Calculated properties

- gaseous Cr(CO)5(SMe2), name: pentacarbonyl(dimethyl sulfide)chromium: ωB97M-V//ωB97X-D3(BJ) C 2p AO contribution to the excess-electron MO (fragmented anion) 40 %, Cr 3d AO contribution to the excess-electron MO (fragmented anion) 30 %, O 2p AO contribution to the excess-electron MO (fragmented anion) 18 %, excess-electron MO character beyond the occupied free-atom AO shells in the dissociated anion 6 %, RMS radius of the excess-electron orbital in the fragmented anion 2.0 Å